NiAs-type PdSb, (11-20) surface plane, 4.1 Å slab / LDA / E_surf 0.84 J/m2